DFT (r2SCAN) predicts that a (010)-oriented surface of HgCdBeTe3 (space group Cm) (6.5 Å thick layer) has a γ_surf of 0.24 J/m².
DFT-PBEsol gives a (110)-oriented surface of Ba2Se3 (space group I41md) (12.8 Å thick layer) a γ_surf of 0.37 J/m².
hybrid DFT (HSE06) gives the (110) surface of Sc3CoCu2 (space group P4/mmm) (8.9 Å film) (remark: doubtful: it includes the strain energy of another functional's geometry) a γ_surf of 1.47 J/m².
DFT (r2SCAN) predicts that a (100)-oriented surface of In2Tl3I5 (space group C2/m) (14.0 Å thick layer) (remark: doubtful: the cells may differ in a second way, such as a distortion that only some of them made, so their differences needn't come from the stated change) has a γ_surf of 0.12 J/m².
DFT-PBEsol gives a (001)-oriented surface of ErVO4 (erbium orthovanadate) (space group I41/a) (5.5 Å thick layer) a γ_surf of 0.67 J/m².
rMS-RPBEl gives a (100)-oriented surface of CoSi (cobalt monosilicide) (space group Pnma) (5.3 Å thick layer) (remark: doubtful: it includes the strain energy of another functional's geometry) a γ_surf of 2.68 J/m².
rMS-RPBEl predicts that a (10-10)-oriented surface of MoScO2 (space group R-3m) (4.4 Å thick layer) (remark: doubtful: it includes the strain energy of another functional's geometry) has a γ_surf of 0.86 J/m².
DFT-PBEsol gives a (11-20)-oriented surface of Zn3Mg2S3Te2 (space group R3m) (4.1 Å thick layer) a γ_surf of 0.34 J/m².
DFT (r2SCAN) predicts that a (001)-oriented surface of In2CuSb2 (space group P21/c) (11.2 Å thick layer) has a γ_surf of 0.37 J/m².
hybrid DFT (HSE06) predicts that a (110)-oriented surface of Ga2Ag7Au2 (space group C2/m) (13.9 Å thick layer) (remark: doubtful: it includes the strain energy of another functional's geometry) has a γ_surf of 0.71 J/m².
HSE03 predicts that a (100)-oriented surface of RhIr2Fe (space group I4/mmm) (5.7 Å thick layer) (remark: doubtful: it includes the strain energy of another functional's geometry) has a γ_surf of 2.86 J/m².
BEEF-vdW gives a (11-20)-oriented surface of InBSb2 (space group P3m1) (6.1 Å thick layer) a γ_surf of 0.04 J/m².
hybrid DFT (HSE06) gives a (010)-oriented surface of Rh3Mn2Si (space group Cmmm) (6.3 Å thick layer) (remark: doubtful: it includes the strain energy of another functional's geometry) a γ_surf of 1.99 J/m².
r2SCAN+SOC gives a (11-20)-oriented surface of MnLaSbO6 (space group P312) (5.1 Å thick layer) (remark: doubtful: it includes the strain energy of another functional's geometry) a γ_surf of 1.26 J/m².
r2SCAN+rVV10 predicts that a (110)-oriented surface of NiYF5 (space group C2/c) (10.1 Å thick layer) (remark: not the ground state) has a γ_surf of 0.94 J/m².
DFT (r2SCAN) gives a (110)-oriented surface of NiRu2Sc3 (space group P4/mmm) (4.5 Å thick layer) a γ_surf of 1.89 J/m².
r2SCAN+SOC predicts that a (100)-oriented surface of VZn2AcN4 (space group I-42m) (5.3 Å thick layer) (remark: doubtful: it includes the strain energy of another functional's geometry) has a γ_surf of 1.24 J/m².
SOGGA predicts that a (11-20)-oriented surface of SnGe4S2Te3 (space group R3m) (6.1 Å thick layer) (remark: doubtful: it includes the strain energy of another functional's geometry) has a γ_surf of 0.42 J/m².
vdW-DF3-opt1 predicts that a (100)-oriented surface of MgSbSe2I (space group C2/m) (19.8 Å thick layer) (remark: doubtful: it includes the strain energy of another functional's geometry) has a γ_surf of 0.33 J/m².
PET-OMat-S (machine-learned potential) gives a (110)-oriented surface of NiPt3Fe2 (space group P4/mmm) (7.6 Å thick layer) a γ_surf of 2.14 J/m².
PET-OMat-S (machine-learned potential) predicts that a (10-11)-oriented surface of PtIr (space group R-3m) (4.7 Å thick layer) has a γ_surf of 1.97 J/m².
PET-MAD-S 1.6 (machine-learned potential) gives a (11-20)-oriented surface of SnInSb (space group P63mc) (4.2 Å thick layer) a γ_surf of 0.35 J/m².
DFT-PBEsol gives the (110) surface of LaN2 (space group Fm-3m) (8.1 Å film) a γ_surf of -1.97 J/m².
DFT (r2SCAN) gives a (101)-oriented surface of Ag2Au4Ca (space group I4/mmm) (12.8 Å thick layer) a γ_surf of 0.93 J/m².
DFT (r2SCAN) gives a (10-10)-oriented surface of Al3CuIr2Hf3 (space group P-62m) (12.4 Å thick layer) a γ_surf of 2.34 J/m².
hybrid DFT (HSE06) gives a (110)-oriented surface of ZnRh3Cr2 (space group P4/mmm) (8.5 Å thick layer) (remark: doubtful: it includes the strain energy of another functional's geometry) a γ_surf of 1.72 J/m².
HISS predicts that a (100)-oriented surface of Fe2YBSi (space group I4mm) (7.4 Å thick layer) (remark: doubtful: it includes the strain energy of another functional's geometry) has a γ_surf of 1.71 J/m².
PET-OMAD-S+D3(BJ) (machine-learned potential) gives the (100) surface of Cs2NbSeCl5 (space group I4mm) (7.3 Å film) a γ_surf of 0.26 J/m².
HISS predicts that the (100) surface of SrPt2ZnGe (space group I-4m2) (8.7 Å film) (remark: doubtful: it includes the strain energy of another functional's geometry) has a γ_surf of 0.99 J/m².
PET-OMAD-S (machine-learned potential) gives a (110)-oriented surface of Ru2WTi3 (space group P4/mmm) (4.3 Å thick layer) a γ_surf of 2.38 J/m².
DFT (r2SCAN) predicts that a (10-10)-oriented surface of PdBaO3 (space group P63mc) (14.7 Å thick layer) has a γ_surf of 0.55 J/m².
hybrid DFT (HSE06) gives the (110) surface of BaVS3 (space group C2221) (11.4 Å film) (remark: doubtful: it includes the strain energy of another functional's geometry) a γ_surf of 0.15 J/m².